r2SCAN gives Ba2PdAg3Sn4 (P-4m2) an electric field gradient (EFG) Vzz at barium nuclei of 1.09 ×10²¹ V/m², an asymmetry parameter of the electric field gradient at Ba of 0.58, a magnitude of the Ba quadrupole coupling constant of 6.24 MHz, a maximum barium nuclear quadrupole resonance (NQR) frequency of 3.29 MHz, an electric field gradient (EFG) Vzz at palladium nuclei of 2.75 ×10²¹ V/m² and an asymmetry parameter of the electric field gradient at Pd of 0.00.

r2SCAN gives VFe2AlB4 (Pmmm) an electric field gradient (EFG) Vzz at aluminum nuclei of -1.43 ×10²¹ V/m², an asymmetry parameter of the electric field gradient at Al of 0.06, a magnitude of the Al quadrupole coupling constant of 5.06 MHz and a maximum aluminum nuclear quadrupole resonance (NQR) frequency of 1.52 MHz.

r2SCAN gives MgMn2S4 (I41/amd) an electric field gradient (EFG) Vzz at magnesium nuclei of 0.61 ×10²¹ V/m², an asymmetry parameter of the electric field gradient at Mg of 0.00, a magnitude of the Mg quadrupole coupling constant of 2.91 MHz, a maximum magnesium nuclear quadrupole resonance (NQR) frequency of 0.874 MHz, an electric field gradient (EFG) Vzz at manganese nuclei of 1.19 ×10²¹ V/m² and an asymmetry parameter of the electric field gradient at Mn of 0.32.

r2SCAN gives BaTaTeO6 (P-31c) an electric field gradient (EFG) Vzz at barium nuclei of -3.26 ×10²¹ V/m², an asymmetry parameter of the electric field gradient at Ba of 0.00, a magnitude of the Ba quadrupole coupling constant of 18.6 MHz, a maximum barium nuclear quadrupole resonance (NQR) frequency of 9.30 MHz, an electric field gradient (EFG) Vzz at tantalum nuclei of -1.55 ×10²¹ V/m² and an asymmetry parameter of the electric field gradient at Ta of 0.00.

r²SCAN+rVV10 gives LaMgSb3 (Pbcm) an electric field gradient (EFG) Vzz at lanthanum nuclei of -5.65 ×10²¹ V/m², an asymmetry parameter of the electric field gradient at La of 0.14, a magnitude of the La quadrupole coupling constant of 28.1 MHz, a maximum lanthanum nuclear quadrupole resonance (NQR) frequency of 6.01 MHz, an electric field gradient (EFG) Vzz at magnesium nuclei of -0.37 ×10²¹ V/m² and an asymmetry parameter of the electric field gradient at Mg of 0.84.

r2SCAN gives LaRh2B2 (Fddd) an electric field gradient (EFG) Vzz at boron nuclei of -0.90 ×10²¹ V/m², an asymmetry parameter of the electric field gradient at B of 1, a magnitude of the B quadrupole coupling constant of 0.879 MHz and a maximum boron nuclear quadrupole resonance (NQR) frequency of 0.507 MHz.

r2SCAN gives Mg3RhAg2 (P-3m1) an electric field gradient (EFG) Vzz at rhodium nuclei of -0.72 ×10²¹ V/m² and an asymmetry parameter of the electric field gradient at Rh of 0.00.

r2SCAN predicts that CsSc3(SeO3)2F6 (P-3m1) has an electric field gradient (EFG) Vzz at cesium nuclei of 4.44 ×10²¹ V/m², an asymmetry parameter of the electric field gradient at Cs of 0.00, a magnitude of the Cs quadrupole coupling constant of 0.368 MHz, a maximum cesium nuclear quadrupole resonance (NQR) frequency of 0.079 MHz, an electric field gradient (EFG) Vzz at selenium nuclei of -34.5 ×10²¹ V/m² and an asymmetry parameter of the electric field gradient at Se of 0.00.